First-principles data

We ran r2SCAN with HSE06 band edges on Zn-site Ba (Ba_{Zn}) in ZnInGaO₄ (indium gallium zinc oxide) in R3m, No. 160 (at the chemical-potential limit giving the lowest formation energy, Δμ(Ba) = -5.24 eV, Δμ(Zn) = -2.18 eV (elemental references)) (remark: not checked against measurements) and found that its formation energy in the +2 charge state with the Fermi level at the valence band maximum is 2.67 eV, its formation energy in the 0 charge state with the Fermi level at the valence band maximum is 2.54 eV and its midgap formation energy is 2.54 eV.
When the gas-phase reaction SiCl3(OiPr) → SiCl3(OH) + propene is calculated with r2SCAN-D4//PBE0-D3(BJ) (remark: not checked against measurements), the heat of reaction at 298 K (ΔH, negative if exothermic) is 71.5 kJ mol⁻¹.
When interstitial Hf (Hfᵢ) diffusion in alpha-quartz silica (path: the lowest for long-range travel along one line, charge +4) is calculated with HSE06 (remark: depends on the cell's size; a rival form or path lies close; not checked against measurements), the ΔP_min, lowest principal value of the transition-state elastic dipole tensor less the orientational average of the ground-state one (P > 0 for expansion) is -7.9 eV, the middle principal value of the elastic dipole difference between the transition state and the orientational average of the ground state, positive for expansion is 4.3 eV and the max. principal value of the migration dipole tensor, transition state minus orientational average of the ground state (> 0 for expansion) is 10.1 eV.
When an isolated Ir adatom at an Al-alloyed A-type step edge on Ir(111) (Al in alternate edge sites) is calculated with r2SCAN+rVV10 (remark: this method missed its lab check on metal adatoms; the added element's arrangement is assumed; one such structure, met by chance), the E_ads (free-atom reference) after it has entered or rearranged the surface is -7.907 eV.
When an interstitial N2 molecule in amorphous Ga2O3 (at a site beside a void where it rests at charge 0 as an N2 molecule, with N bonded to no metal, and N bonded to no metal, Fermi level at the conduction band minimum, against N2 gas) is calculated with DD-PBE0 (remark: a learned potential made the glass; not checked against measurements; without dispersion; one site in one model), the energy required to form the defect in charge state 0 is 1.64 eV.
We ran GGA-PBEsol on the Si vacancy on Sc/Si-terminated CrB-type ScSi(010) (ideal cut, lowest-energy termination) (remark: not checked against measurements; uses lower magnetic states in which it wasn't relaxed) and found that its E_f,eff (300 °C, stoichiometric bulk reference) is 2.01 eV.
We ran HSE06 on a missing O atom (v_{O}) in monoclinic hafnia in P2₁/c, No. 14 (O site with 3 Hf ligands, mean bond length 2.08 Å, net spin moment 1 μB when the charge is +1 and 0 μB when it is 0, metastable geometry at charge 0) (remark: the host also self-traps holes; such values missed their lab check) and found that its FWHM at 0 K of the luminescence from hole capture by a centre of charge 0 is 0.48 eV.
When the reaction Si2H6(g) → SiH3* + SiH3* (dissociative adsorption) at the two atoms of one dimer (bare Si and bare Si) on otherwise hydrogen-terminated silicon (001)-(2×1) with one carbon atom just below the adsorption site (lateral cell area of 2.36 nm²) is calculated with r2SCAN+rVV10, the Si-Si distance at the transition state (a bond that the reaction forms, shorter of two) is 2.56 Å, the Si-Si distance at the transition state (a bond that the reaction forms, longer of two) is 2.90 Å, the d(Si–Si) at the TS (bond cleaved) is 2.42 Å and the lower bound on the TS imaginary frequency is 233 1/cm.
When an F atom (bonded to N) of gaseous nitrosyl fluoride (FNO) (free molecule) is calculated with PBEsol ΔSCF on r2SCAN+rVV10 geometries, the F 1s BE (vs. E_vac, one-point calibration to experiment) is 691.97 eV and the chemical shift ΔE_b of the fluorine 1s binding energy relative to fluorine bonded to hydrogen in HF vapour is -2.34 eV.
When paired Y_Hf and V_O at the 180° DW on (010) in o-HfO₂ (Pca2_1) (tetragonal mode flipped at the wall with zero polar-layer shift (local Pbca stacking), total defect charge +1, sites (0, 0, 0) and (-0.25, -0.25, -0.25) of the nonpolar prototype cell, 3-fold O site, areal pair density 1/(53 Å²)) is calculated with PBEsol on r2SCAN+rVV10 geometries (remark: not checked against measurements; uncorrected for its images' field, which can attract the wall), the E_b to the domain wall (positive if attractive) is -0.012 eV and the absolute domain-to-domain energy difference of the defect is 0.579 eV.
We ran r2SCAN on r2SCAN+rVV10 geometries on wurtzite ZnO with Ti replacing Zn at the 180° domain wall on (21-30) (IDB*-type boundary kinked every 2½ cells, advancing by displacement of its kinks, defect in the +2 charge state, 89 Å² of wall per defect) (remark: not checked against measurements; uncorrected for its images' field, which can attract the wall) and found that its E_b to the domain wall (positive if attractive) is 0.144 eV and its absolute domain-to-domain energy difference of the defect is 0.001 eV.
We ran r2SCAN + a Boltzmann size-effect model on Pb (lead) in Fm-3m, No. 225 ((111) surface orientation, [10-1] transport direction, no grain boundaries, purely diffuse surface scattering) (remark: the phonons aren't converged; the lattice has imaginary phonons at 295 K in one or more functionals) and found that its thin-film resistivity at 295 K and 5 nm thickness is 26.5 uOhm cm, its thin-film resistivity at 295 K and 10 nm thickness is 21.9 uOhm cm and its thin-film resistivity at 295 K and 20 nm thickness is 19.7 uOhm cm.
We ran r2SCAN molecular dynamics on a recoiling S atom in MoS2 (2H polytype, bonded to 3 Mo, 150-atom cell at 0 K, at r2SCAN+rVV10's lattice, kicked about 3° off [000-1], 128° from pointing at a bonded neighbour, on a line that passes 0.2 Å from the Mo atom 4.7 Å ahead, one trajectory after a recoil of 8.29 eV) (remark: an atom ends near the limit at which its site counts as vacant) and found that its number of surviving Mo vacancies is 0.00 and its number of surviving S vacancies is 0.00.
When gaseous HfOI2⁺ (doublet, cation of: diiodooxohafnium) is calculated with ωB97X-D3(BJ), the zero-point energy is 0.110 eV.
We ran r2SCAN+rVV10//rev-vdW-DF2 on F loss from adsorbed MoNF₅ to give MoNF₄* and F* on β-Mo₂N(001) with Mo/N termination (remark: the same calculation in rev-vdW-DF2 missed its lab check; may include the slab's own magnetism) and found that its activation barrier relative to the adsorbed reactant is 0.59 eV.
When gaseous ZrCp2 (name: bis(cyclopentadienyl)zirconium) is calculated with ωB97M-V//ωB97X-D3(BJ), the cation relaxation energy (E_relaxed − E_neutral geometry) is -0.11 eV and the energy change of the anion on relaxation from the neutral geometry is -0.03 eV.
When acetylacetonate release AlH₂(acac)* → AlH₂* + acac* on molybdenum (110) (acac: acetylacetonate) is calculated with rev-vdW-DF2 (remark: this method puts whole depositions too far uphill), the Δ_rE for separately adsorbed species is 0.16 eV.
We ran r2SCAN+rVV10 on WCl6 adsorbed on bare C54-TiSi2(001) (coverage 0.64 per nm², reacted: split into WCl3 (on Si and Ti) and 3 × Cl (on Ti), 3 W-Cl bonds opened) (remark: not checked against measurements; the thin slab distorts; the surface is metastable, as it has a lower form; other products may be lower) and found that its adsorption energy with surface reaction, referenced to the gas-phase molecule (exothermic negative) is -8.89 eV.
When an isolated neutral Cl–Ge atom pair (lowest electronic state found, head-on collision, vs. center-of-mass energy) is calculated with scalar-relativistic MP2 (remark: not checked against measurements), the closest-approach distance at 1000 eV is 0.512 Å.
We ran LC-ωPBE-D3(BJ)/SMD//B3LYP-D4 on Si-Si bond cleavage in SiH₂(SiH₃)-SiH₃ (a cluster model of silicon) by OH⁻ in aqueous solution (associative attack at 1 molar etchant, with 3 more water molecules included explicitly) (remark: this method missed its lab check) and found that its Gibbs energy change ΔG for forming the prereaction complex from the separated reactants at 25 °C is 32.4 kJ mol⁻¹, its activation free energy from the separated reactants to the first transition state (Si–O bond formation) at 25 °C is 55.7 kJ mol⁻¹, its Gibbs free energy of the first intermediate (adduct) relative to the separated reactants at 25 °C is 45.4 kJ mol⁻¹, its ΔG(TS2, Si–Si cleavage) vs. separated reactants at 25 °C is 72.1 kJ mol⁻¹, its Gibbs free energy of the second intermediate (bond cleaved, new group on the central atom) relative to the separated reactants at 25 °C is 57.9 kJ mol⁻¹ and its free energy of the product complex with respect to the isolated reactants at 25 °C is -48.1 kJ mol⁻¹.
We ran rev-vdW-DF2//r2SCAN+rVV10 on the reaction [C4H9S]* + TaCl5 → Cl* + [C4H9S]TaCl4 at a full inhibitor layer of butanethiol (bound by BuSH → C4H9S* + ½ H2; 6.1 per nm²), less one molecule per cell, on bare Cu(111) slab (slab cell with a surface area of 1.48 nm²) (remark: not checked against measurements; from a constrained structure, not a true saddle; the top may be a constrained point on the way into the layer) and found that its E_TS relative to the separated reactants is 0.53 eV.
We ran r2SCAN on HSE06 geometries on the Si-vacancy pair (Si_{Al}–v_{Al}) in corundum (aluminum oxide) (charge -1, spin 1/2, about C1 symmetry, nucleus: Al with 6 O at 1.83 to 1.97 Å, 1.87 Å from the atom with the most spin) and found that its ²⁷Al quadrupolar coupling constant is -1.58 MHz and its integrated spin magnetization in the atom's Voronoi volume is -0.007 electrons.
When gaseous BMe2(NMe3) (name: dimethyl(trimethylamine)boron) is calculated with binary-encounter-Bethe (BEB) theory on Hartree-Fock orbitals with an ωB97M-V threshold (remark: not checked against measurements), the 50 eV total electron ionisation (EI) cross-section is 18.5 Å², the 70 eV total electron ionisation (EI) cross-section is 19.4 Å², the 100 eV total electron ionisation (EI) cross-section is 18.7 Å², the 200 eV total electron ionisation (EI) cross-section is 14.6 Å², the 500 eV total electron ionisation (EI) cross-section is 8.48 Å² and the 1000 eV total electron ionisation (EI) cross-section is 5.12 Å².
We ran ωB97M-V//ωB97X-D3(BJ) on the gas-phase dissociation Si(NMe2)3(NEtMe) → Si(NMe2)2(NEtMe) + NMe2 (remark: not checked against measurements) and found that its ΔE_diss(0 K) is 4.34 eV.